compound, space group, case, functional, remark, result
wurtzite AlN, P63mc, "Si on Al's site next to a vacancy of Al, net spin 3 μB at charge +1 and 2 μB at charge 0", HISS, the spin is unsure; this method missed its lab check, (+/0) charge transition level above the VBM 1.86 eV; (+/0) charge transition level below the CBM 4.75 eV
monoclinic HfO₂, "P2₁/c, monoclinic", "phosphorus substituting for oxygen (P_O), threefold O site, charge -1, P relaxed off the site, no free-carrier scattering, 1e20 defects/cm³", PBEsol (partly with r2SCAN force constants) + T-matrix and Boltzmann transport, the same calculation in r2SCAN missed its lab check on dopants that give free carriers; the host's anharmonic force constants fit less well than usual, "average phonon-defect relaxation rate 1/τ at 1.5 THz, mass mismatch only 0.0098 ns⁻¹; average phonon-defect relaxation rate 1/τ at 2 THz, mass mismatch only 0.031 ns⁻¹; average phonon-defect relaxation rate 1/τ at 3 THz, mass mismatch only 0.27 ns⁻¹; average phonon-defect relaxation rate 1/τ at 4 THz, mass mismatch only 2.7 ns⁻¹; average phonon-defect relaxation rate 1/τ at 6 THz, mass mismatch only 15 ns⁻¹; average phonon-defect relaxation rate 1/τ at 8 THz, mass mismatch only 28 ns⁻¹"
reaction 1/2 [RhCl(CO)2]2(g) + 1/2 SiH4(g) → Rh(s) + 1/2 SiCl2(g) + 2 CO(g) + H2(g), -, -, RPBE//rev-vdW-DF2, "this method missed its lab check, putting depositions too far uphill", Gibbs free energy of reaction at 200 °C and 1 bar partial pressure of each gas -0.14 eV
amorphous InGaZnO4 (cooled at 3 K/ps), -, "O atom (of a hydroxyl; neighbours Ga at 1.84 Å (which has 4 O), Zn at 2.02 Å (5 O); H at 0.983 Å; 0.98 Å from the defect) at interstitial H (charge +1; as a hydroxyl; nearest metals Ga at 2.4 Å, Zn at 2.5 Å, In at 2.9 Å, Zn at 3.0 Å and Ga at 3.3 Å)", r2SCAN with half a core hole, such values missed their lab check; a learned potential made the glass, O K-edge onset energy relative to that of the same atom in the defect-free cell 2.40 eV; O K-edge absorption centroid shift relative to the same atom without the defect 1.68 eV
GaN, -, "zinc–vacancy defect pair (Zn_Ga–Va_N), charge +1, spin 1/2, about Cs symmetry, nucleus: Ga with 4 N at 1.93 to 1.98 Å, 3.07 Å from the atom with the most spin, mean of 2 alike", PBEsol on HSE06 geometries, "this charge is never the stable one; rough, as it's sensitive to the k-mesh; the isotropic part lacks core polarization", A_iso(⁶⁹Ga) 28.4 MHz; Ga-69 dipolar hyperfine constant A_dip (A∥ = A_iso + 2A_dip) 1.69 MHz
a-Ga-Zn-O (cation ratio Ga:Zn = 2:1), -, "O atom (neighbours Ga at 1.97 Å (which has 4 O), Zn at 1.97 Å (4 O), Zn at 2.10 Å (4 O), Zn at 2.11 Å (4 O); 3.89 Å from the defect) at an O vacancy (charge 0; the missing O was bonded to 3 Ga; nearest metals Ga at 1.6 Å, Ga at 1.7 Å, Zn at 3.4 Å, Zn at 3.4 Å and Ga at 3.5 Å)", r2SCAN with half a core hole, such values missed their lab check; a learned potential made the glass; includes a lasting rearrangement of the glass, O K-edge onset energy relative to that of the same atom in the defect-free cell -0.16 eV; O K-edge absorption centroid shift relative to the same atom without the defect -0.48 eV
Ge(110) surface with each topmost Ge atom bonded to one H atom, -, "etch step (*Ge)(*GeH)2Ge• + CF3I(g) → (*Ge)(*GeH)2GeI + CF3(g) (the dangling bond taking I from CF3I), 1.36 nm² cell", RPBE//r2SCAN+rVV10, not checked against measurements, adsorption energy ΔE_ads of the unreacted species (more negative = more strongly bound) 0.14 eV; reaction energy from separated reactants to separated products 0.03 eV; adsorbed product complex energy with respect to the isolated reactants 0.09 eV; E_des of the gaseous product -0.05 eV
clean (111) surface of aluminum, -, "band of the symmetric N-C stretch of CH3 bonded to N (one mode per cell) at the reacting site before the step SiMe3* → SiMe2* + Me* (earlier: SiMe3(NMe2) dissociates at its bond to NMe2), 1.1 nm² cell", GGA-PBEsol, not checked against measurements, absolute IR intensity A per cell (E-field perpendicular to the surface) 14 km/mol
θ-Al₂O₃, "C2/m, monoclinic", "vacant aluminum site (Va_Al), on the Al site with 4 O neighbours at a mean 1.77 Å, net spin 2 μB at charge +1 and 3 μB at charge 0", HISS, the spin is unsure, "generalized coordinate change ΔQ, charge states +1/0 5.93 amu^½ Å; largest atom displacement on changing charge state, +1/0 0.94 angstrom"
reaction Ru(Me-amd)2(CO)2* + O* → Ru(Me-amd)2(CO)* + CO2* on Ru(10-15) precovered with 5.9 O per nm², -, "1.69 nm² cell, Me-amd: N,N'-dimethylacetamidinate", optB88-vdW//rev-vdW-DF2, "the same calculation in rev-vdW-DF2 missed its lab check on clean surfaces' barriers; the layer rearranges into a higher form than its reference, and a lower one may exist; the search may have missed a lower arrangement of the layer; the barrier may be too low, as DFT didn't follow the whole path; DFT didn't follow the whole path", Ea relative to separately adsorbed reactants 1.64 eV
gaseous BH2(OH), -, name: hydroxyborane, binary-encounter-Bethe (BEB) theory on G0W0 levels//ωB97X-D3(BJ), not checked against measurements, total ionization cross section at an incident electron energy of 200 eV 3.62 Å²; total ionization cross section at an incident electron energy of 500 eV 2.19 Å²; total ionization cross section at an incident electron energy of 1000 eV 1.34 Å²
MgO, -, "scandium–vacancy defect pair (Sc_Mg–Va_Mg), charge +1, spin 1, about C2v symmetry, nucleus: O with 5 Mg at 2.04 to 2.08 Å, 3.04 Å from the atom with the most spin, mean of 2 alike", DD-PBE0 on HSE06 geometries, "HSE06, which gave the structure, may spread the hole too far", a_iso(¹⁷O) -5.79 MHz; anisotropic ¹⁷O hyperfine coupling constant b (A∥ = a + 2b) -5.72 MHz; electric quadrupole interaction constant eQV_zz/h of O-17 -0.83 MHz; net spin within the atom's Voronoi cell 0.073 electrons
parallel bilayer of GaSe-type InS on ZrSe2 midway between AbC AbbA and AbC BccB stacking, -, "sites lettered from the bottom, anions in capitals, strained to a common lattice", HSE06-D3(BJ) on r2SCAN+rVV10 geometries, "not checked against measurements; sensitive to the layer spacing, which this method didn't relax", energy relative to AbC AbbA stacking 36.91 meV per unit cell
rhombohedral perovskite AlLaO₃, -, interstitial silicon (Siᵢ), G₀W₀@r2SCAN + r2SCAN relaxation energies, r2SCAN misplaces the host's 4f levels; a lower state may be missing; a charge may not be stable; the host's gap may be too narrow; not converged with the cell's size; not checked against measurements, (3+/2+) charge transition level above the VBM 3.41 eV
"fluorinated rutile GeO2(110), with 5.6 terminal F and 5.6 bridging F per nm², after adsorbing 1.9 HF per nm²", -, 1.07 nm² cell, r2SCAN+rVV10, sensitive to the slab's thickness, mean atoms-in-molecules (AIM) charge by Bader partitioning for added F with H coordination number 1 -0.75 e; mean F-H bond length for added fluorine bonded to 1 H 0.936 angstrom
gaseous SiMe2(nBu), -, name: butyldimethylsilicon, G0W0@ωB97X-D3(BJ)//ωB97X-D3(BJ), not checked against measurements, "BE of occupied level 13 (levels counted from the highest, degeneracies grouped) 15.4 eV; BE of occupied level 14 (levels counted from the highest, degeneracies grouped) 16.2 eV; BE of occupied level 15 (levels counted from the highest, degeneracies grouped) 19.2 eV; BE of occupied level 16 (levels counted from the highest, degeneracies grouped) 19.2 eV; BE of occupied level 17 (levels counted from the highest, degeneracies grouped) 20.6 eV; BE of occupied level 18 (levels counted from the highest, degeneracies grouped) 22.0 eV"
GaAs, F-43m, "ordered alloy with Sn on 1 of 8 Ga sites, neutral Ga7SnAs8 cell of symmetry F-43m, in tension along [111], other stresses relaxed", r²SCAN, -, [11̄0] lateral strain at a longitudinal tensile strain of 1% -0.3 %; [11̄0] lateral strain at a longitudinal tensile strain of 2.5% -0.7 %; [11̄0] lateral strain at a longitudinal tensile strain of 5% -1.2 %; [11̄0] lateral strain at a longitudinal tensile strain of 7.5% -1.6 %; [11̄0] lateral strain at a longitudinal tensile strain of 10% -1.9 %; [11̄0] lateral strain at a longitudinal tensile strain of 12.5% -2.2 %
a-In-Zn-O (cation ratio In:Zn = 1:5), -, "H atom (neighbours Zn at 1.69 Å (which has 3 O), Zn at 1.74 Å (3 O), Zn at 1.75 Å (3 O); nearest O at 2.36 and 2.52 Å) at an O vacancy with one H 3.3 Å away (charge 0; as H on metal; the missing O was bonded to 4 Zn; the metals nearest to the vacant site are In at 1.8 Å, Zn at 2.0 Å, Zn at 2.1 Å, In at 2.5 Å and Zn at 3.4 Å)", r²SCAN, a learned potential made the glass; it may ionize in a larger cell; this form is never the stable one in HSE06, atomic s spin population ρs in the PAW sphere 0.001 electrons
silicon (100) surface in the 2×1 reconstruction with one chlorine atom at each end of every dimer, -, "etch step Cl2(g) → Cl (held as an anion, near the surface but with no covalent bond to it) + Cl (on the site's own Si and its neighbour Si), with the surface's Si-Si (the named bond) parted (the first reaction of Cl2 near the Si-Si dimer bond of (*Si)2(*SiCl)SiCl; biaxially strained by -2%), 1.14 nm² cell", transition-state theory on HSE06-D3(BJ)//r2SCAN+rVV10, r2SCAN+rVV10 missed its lab check on barriers; another bond may react more easily, log base 10 of the number of barrier crossings per second per open site from the gas at 25 °C and 1 Torr -10.3; log base 10 of the number of barrier crossings per second per open site from the gas at 250 °C and 1 Torr -4.8; log base 10 of the number of barrier crossings per second per open site from the gas at 600 °C and 1 Torr -1.8; log10 of the elementary-step rate constant in s⁻¹ from the adsorbed state at T = 25 °C -3.3; log10 of the elementary-step rate constant in s⁻¹ from the adsorbed state at T = 250 °C 3.1
the gas-phase protolysis Sn(N(CH3)2)4 + HI → Sn(N(CH3)2)3I + HN(CH3)2, -, -, PBE0-D3(BJ)//ωB97X-D3(BJ), -, ΔH of reaction at 298 K -126.9 kJ/mol
surface site with coordination number 5 on α-AlF₃(011̄2), -, "ligand transfer F* + SiCl(CH3)3 → Cl* + SiF(CH3)3, which hands Cl to a top Al atom (originally bonded to 5 F), 1.92 nm² cell", r2SCAN+rVV10, the ligand ends on another atom, product-state Cl-Al distance between the atoms intended to bond 3.83 angstrom
complexation of aqueous [WO₂(OH)₂(H₂O)₂] by C₂H₄O₂ to form [WO₂(C₂H₃O₂)(OH)(H₂O)₂] with loss of H₂O, -, "ligand, in any protonation state: acetate", r2SCAN-D4/SMD//B3LYP-D4 with no outer waters, "not checked against measurements, and ωB97M-V/SMD's mean absolute error on binding constants is 9.3 log units", logarithm of the equilibrium constant (log_10 K) at 25 °C -0.5
(2×1)-reconstructed Si₀.₅Ge₀.₅(100) with each dimer atom capped by a single Cl, -, "C atom (bonded to H and 2 C; one of 5 alike) of intact adsorbed aniline, coverage 0.82 per nm²", r2SCAN+rVV10, one random arrangement of the alloy, bond length d(C-H) 1.08 angstrom; r(C-C) 1.39 angstrom; height above the topmost non-hydrogen atom of the adsorbate-free surface 2.9 angstrom
zinc-doped germanium (Fd-3m) with a substitutional dopant concentration of 3.4×10²⁰ cm⁻³ (0.781 at.%), -, "periodic array of neutral dopants, at the undoped r2SCAN lattice, no spin-orbit coupling, conduction band edge taken at L", LAK on r2SCAN geometries, not checked against measurements, Fermi-surface spectral weight of the unfolded band 62 %; relative Zn weight in the band's Fermi-surface states 5.7 %; host band weight on the substitution site before doping (at the Fermi surface) 0.8 %
"two-step thermal ALD of NiSi on Ni/Si-terminated NiSi(111) (Ni(EtCp)2 pulse, then Si₂H₆ pulse)", -, "doses: 10 Pa for 2 s then 100 Pa for 10 s, with 5 s purges", a mean-field microkinetic model on RPBE//rev-vdW-DF2 (worse than guessing on published processes), "this model missed its lab check; growth from the precursor alone may be false; the model has no sink for the precursor's carbon, so any that stays limits growth; no growth of NiSi; that may be false, as this functional puts deposition too far uphill", net Ni loading per cycle at T = 100 °C 0.00 atoms/nm²; net Si loading per cycle at T = 100 °C 0.00 atoms/nm²; net Ni loading per cycle at T = 200 °C 0.00 atoms/nm²; net Si loading per cycle at T = 200 °C 0.019 atoms/nm²; net Ni loading per cycle at T = 300 °C 0.00 atoms/nm²; net Si loading per cycle at T = 300 °C 0.00 atoms/nm²
a-SiO₂ with a surface fluorine concentration of 4.1 at./nm², -, "etch step (*O)2SiF2 + ClF3(g) → (*O)SiF3 + *OClF2 (ClF3 breaking the Si-O back bond), at the Si that starts bonded to F at 1.56, F at 1.58, O at 1.60 and O at 1.61 Å, whose 1.61 Å bond breaks, 1.45 nm² cell", r2SCAN+rVV10, "one patch of a glass that a learned potential made; one site of one small amorphous model; the surface is metastable, as it has a lower form", "Δμz per cell (TS − initial surface, z pointing out of the surface) 0.28 e Å; outward supercell dipole with surface-bound products minus that of the starting surface -0.12 e Å"
first transition state in the aqueous cleavage of the Si-O bond of Si(OH)3-OAs(OH)2 (a cluster model of arsenic-doped oxide) by HF with HCl, -, "3 further explicit waters, etchant at 1 mol/L, its parts already together, associative path; at this point: Si-F forms and H transfer", B3LYP-D4/C-PCM, -, length of the Si–O bond to the leaving group 1.625 angstrom; modulus of the imaginary frequency ωi 237 cm^-1; forming Si–F bond distance 2.274 angstrom; angle between the forming bond and the leaving-group bond 83 degrees
4H-SiC, -, "magnesium–titanium defect pair (Mg_Si–Ti_Si), on the hexagonal site of Si and the quasi-cubic site of Si, net spin 3 μB at charge +1 and 2 μB at charge 0", HSE, the spin is unsure; the pair isn't bound at some charges, "generalized coordinate change ΔQ, charge states +1/0 0.77 amu^½ Å; largest atom displacement on changing charge state, +1/0 0.08 angstrom"
NiCl₂(101̄4) with one added NiCl₂ unit, -, "reaction Ni(C2H5)2* → Ni(C2H5)2(g) at the added Ni atom (originally bonded to 4 Cl), 1.44 nm² cell", r2SCAN+rVV10, not checked against measurements, energy change on desorption of the etch product 1.56 eV
atomic I adsorbed on Si-terminated NiSi2(111) precovered with 6.1 I per nm², -, 1.15 nm² cell, optB88-vdW//rev-vdW-DF2, the same calculation in rev-vdW-DF2 missed its lab check on clean surfaces, E_ads (negative if bound) -1.96 eV; ΔE_ads relative to the clean surface (positive = weaker adsorption) 0.57 eV
reaction Ir(cod)(Cp)* → Ir(Cp)* + cod* on Ir(211), -, "cod: 1,5-cyclooctadiene", RPBE//rev-vdW-DF2, "an adsorbate's ring lies on the surface, and has nearly left its metal; the barrier may be far too high, as the path may not begin at the reactant's lowest pose; only an estimate, as no saddle converged", reaction barrier measured from the adsorbed reactant 5.00 eV
the reaction N2H4* → NH2NH* + H* on Mo(321) precovered with 6.3 Br per nm², -, 1.11 nm² cell, optB88-vdW//rev-vdW-DF2, "the same calculation in rev-vdW-DF2 missed its lab check on clean surfaces' barriers; the barrier may be too high, as the path starts above the reactants' lowest state; any barrier to entering the layer is left out", transition-state energy referenced to the vapour-phase reactant -0.78 eV